Computed values

HSE06 run on CuHg2GaTe2S2 (space group C2) (remark: doubtful: it includes the strain energy of another functional's geometry) finished: energy relative to the composition-weighted average of CuHg2GaS4 and CuHg2GaTe4 in their I-42m forms = 23.40 meV/atom
PBEsol run on CuHg2GaTeS3 (space group Cm) finished: energy relative to the composition-weighted average of CuHg2GaS4 and CuHg2GaTe4 in their I-42m forms = 22.48 meV/atom